First-principles data

monoclinic LiMg3VO5 [Cm], (-121) facet, on: anion by r2SCAN+U => H adsorption energy at an anion site 0.50 eV
NaVO2 [R-3m], (10-1) surface, on: anion by r2SCAN+U => H adsorption energy at an anion site 0.60 eV
kagome-staircase manganese orthovanadate, (110) facet by r2SCAN+U => H adsorption energy at an anion site -0.21 eV
rhombohedral ZnMnTi2O6 [R3], (01-12) facet, on: anion by r2SCAN+U => H adsorption energy at an anion site 0.08 eV